Simulation summary

compound  system  functional  remark  stiffness matrix element C44 [GPa]  stiffness matrix element C55 [GPa]  stiffness matrix element C66 [GPa]
HfO$_{2}$:(Gd,F) in the polar Pca2₁ phase, 12.5% cation-site Gd and 6.25% anion-site F  stress-free, one quasi-random Hf28Gd4O60F4 cell, single domain, axis 1 the long one and 3 along the polarization as counted from fluorite  PBEsol  not checked against measurements  81  82  115
Pca2₁ Hf$_{0.5}$Zr$_{0.5}$O$_{2}$ with 12.5% Tm on cation sites, compensated by vacancies on 3.12% of O sites  stress-free, one quasi-random Hf14Zr14Tm4O62 cell, single domain, axis 1 the long one and 3 along the polarization as counted from fluorite  PBEsol  not checked against measurements  69  59  94
ZrO$_{2}$:(Sc,H) in the polar Pca2₁ phase, 6.25% cation-site Sc and 3.12% anion-site H  stress-free, one quasi-random Zr30Sc2O62H2 cell, single domain, axis 1 the long one and 3 along the polarization as counted from fluorite  r²SCAN  not checked against measurements  82  81  115
cation-codoped polar orthorhombic ZrO$_{2}$ containing Ba (6.25% of cation sites) and Nb (12.5% of cation sites)  stress-free, one quasi-random Zr26Nb4Ba2O64 cell, single domain, axis 1 the long one and 3 along the polarization as counted from fluorite  PBEsol  not checked against measurements  75  70  96
polar orthorhombic (Pca21) Hf0.5Zr0.5O2 with Al on 3.12% of the cation sites and H on 1.56% of the anion sites  stress-free, one quasi-random Zr16Hf15AlO63H cell, single domain, axis 1 the long one and 3 along the polarization as counted from fluorite  PBEsol  not checked against measurements  85  84  123
polar orthorhombic (Pca21) Hf0.5Zr0.5O2 with N on 3.12% of the anion sites and compensating vacancies on 1.56% of the O sites  (001) film at -2% biaxial strain, one quasi-random Hf16Zr16O61N2 cell, single domain, axis 1 the long one and 3 along the polarization as counted from fluorite  r²SCAN  not checked against measurements  89  96  137
cation-codoped polar orthorhombic Hf$_{0.5}$Zr$_{0.5}$O$_{2}$ containing Mg (6.25% of cation sites) and W (6.25% of cation sites)  stress-free, one quasi-random Hf14Zr14Mg2W2O64 cell, single domain, axis 1 the long one and 3 along the polarization as counted from fluorite  HSE06  not checked against measurements  87  72  112
polar orthorhombic (Pca21) ZrO2 with Ge on 6.25% of the cation sites and Ti on 6.25% of the cation sites  stress-free, one quasi-random Zr28Ge2Ti2O64 cell, single domain, axis 1 the long one and 3 along the polarization as counted from fluorite  HSE06  not checked against measurements; the polar phase is strongly distorted  72  20  73
ZrO$_{2}$:(Y,Cl) in the polar Pca2₁ phase, 3.12% cation-site Y and 1.56% anion-site Cl  stress-free, one quasi-random Zr31YO63Cl cell, single domain, axis 1 the long one and 3 along the polarization as counted from fluorite  HSE06  not checked against measurements  87  78  116
polar orthorhombic (Pca21) Hf0.5Zr0.5O2 with La on 6.25% of the cation sites and W on 3.12% of the cation sites  stress-free, one quasi-random Zr15Hf14La2WO64 cell, single domain, axis 1 the long one and 3 along the polarization as counted from fluorite  HSE06  not checked against measurements  86  63  109
polar orthorhombic (Pca21) Hf$_{0.5}$Zr$_{0.5}$O$_{2}$ with Se on 6.25% of the anion sites  stress-free, one quasi-random Hf16Zr16O60Se4 cell, single domain, axis 1 the long one and 3 along the polarization as counted from fluorite  r²SCAN+rVV10  not checked against measurements  41  82  106
cation-codoped polar orthorhombic HfO$_{2}$ containing Si (6.25% of cation sites) and Sn (6.25% of cation sites)  stress-free, one quasi-random Hf28Si2Sn2O64 cell, single domain, axis 1 the long one and 3 along the polarization as counted from fluorite  LDA  not checked against measurements; the polar phase is strongly distorted  80  35  92
cation-codoped polar orthorhombic ZrO$_{2}$ containing Ba (3.12% of cation sites) and Mo (3.12% of cation sites)  stress-free, one quasi-random Zr30BaMoO64 cell, single domain, axis 1 the long one and 3 along the polarization as counted from fluorite  PBEsol  not checked against measurements  75  72  106
polar orthorhombic (Pca21) Hf0.5Zr0.5O2 with Al on 3.12% of the cation sites, Gd on 3.12% of the cation sites and compensating vacancies on 1.56% of the O sites  stress-free, one quasi-random Hf15Zr15AlGdO63 cell, single domain, axis 1 the long one and 3 along the polarization as counted from fluorite  HSE06  not checked against measurements  84  68  110
cation-codoped polar orthorhombic HfO$_{2}$ containing Al (6.25% of cation sites) and Mo (3.12% of cation sites)  stress-free, one quasi-random Hf29Al2MoO64 cell, single domain, axis 1 the long one and 3 along the polarization as counted from fluorite  PBEsol  not checked against measurements  84  74  115